First-principles data

* trigonal Ni2Ga2Si (space group P-3m1, trigonal): r2SCAN volume per atom 13 A^3/atom
* A15 Mo3Ge (space group Pm-3n): r2SCAN r2SCAN Fermi-surface spread of the superconducting gap Δ_k, including any spin-orbit correction 37 %, intrinsic London penetration depth from r²SCAN, with any correction for spin-orbit coupling 41 nm, r2SCAN superconducting coherence length in the clean limit, including any spin-orbit correction 480 nm, twice the first moment of the Eliashberg function α²F(ω) 273 meV², Allen-Dynes logarithmic average frequency ω_ln (r2SCAN, any SOC correction included) 22.7 meV
* tetragonal CuHg2AlTe4 (space group I-4, tetragonal), temperature: 300, grain: 20: Boltzmann equation in PBEsol PBEsol-BTE average phonon linewidth normalized by frequency at 300 K 3.44 %, coherence fraction κ_C/κ_L at 300 K (PBEsol, BTE) 3.47 %
* alpha-CF4 (space group C2/c): HSE06 theoretical band gap E_g 11.7 eV
* orthorhombic In5As3Se3 (space group Pmm2, orthorhombic), element: Se: r2SCAN avg. screening shift (Se 3d5/2) 0.47 eV
* rhombohedral CdAl4Sb4S (space group R3m, rhombohedral): r²SCAN+rVV10 ρ_calc 4.33 g/cc, E_hull (compound itself excluded from the hull) 16 meV atom⁻¹, E_coh 3.42 eV/atom
* Sc2Cu3Al5 (space group Cmc21), (011) surface: r2SCAN surface energy σ 1.6 J m⁻²
* hexagonal BaGa2O4 (space group P6_3, hexagonal): r2SCAN thermal-conductivity-weighted median phonon mean free path at 300 K from r2SCAN BTE calculations 19.5 nm, four-phonon contribution to the total scattering rate of heat-carrying phonons at 300 K (BTE, r2SCAN) 17.9 %
* orthorhombic Sr2Sn (space group Pnma, orthorhombic): r2SCAN ΔE_f -0.8 eV/atom
* orthorhombic Ti3GeO8 (space group Amm2, orthorhombic): r²SCAN, for one domain at 0 K absolute c-axis piezoelectric strain coefficient d_33 16.4 pC/N
* MgZn2S3 (space group Cmc21): Boltzmann equation in r²SCAN fractional contribution of intermode tunnelling to κ_ph at T = 300 K from the phonon Boltzmann equation in r2SCAN 0.90 %, max/min LTC anisotropy at 300 K (DFT-r2SCAN + BTE) 1.16, lattice thermal conductivity along the least conductive direction at 300 K (BTE, r2SCAN) 14.42 W/(m·K), mean phonon Γ/ω at 300 K (r2SCAN BTE) 1.33 %, directionally averaged lattice thermal conductivity κ_L at 300 K from the r2SCAN phonon BTE 15.57 W/(m·K), mean phonon thermal conductivity κ_ph at 300 K and 20 nm grain size calculated with the r2SCAN functional 2.82 W/(m·K)
* orthorhombic Ca2InSbN4 (space group Pmn2_1, orthorhombic): HSE06 κ_lat (a axis, 300 K, HSE06 BTE) 23.41 W/(m·K), b-axis lattice thermal conductivity at 300 K (HSE06, phonon BTE) 12.55 W/(m·K), BTE-predicted c-direction phonon thermal conductivity κ_ph at 300 K in HSE06 19.53 W/(m·K), Λ_50 at 300 K (phonon BTE, HSE06) 93.1 nm, isotopically pure mean κ_L at 300 K (HSE06, BTE) 18.72 W/(m·K), 4-phonon to total scattering rate ratio τ_4ph⁻¹/τ_tot⁻¹ for heat-carrying modes at 300 K (HSE06) 4.61 %